First-principles data

compound, symmetry, system, functional, E_form [eV per atom], observed
CoI₆Nb, "R3, #146", -, r2SCAN+U+rVV10, -0.4, -
β-Ga₂O₃, "C2/m, #12", -, hybrid DFT (HSE06), -2.0, "formation enthalpy -1089.1 kJ/mol (β, monoclinic)"
brownmillerite Co₂O₅Sr₂, "Ima2, #46", -, r2SCAN+U+rVV10, -2.1, -
Cd₃Mg₁₃Ni₄Sm₄, "Amm2, #38", treated as non-magnetic, DFT (r2SCAN), -0.2, -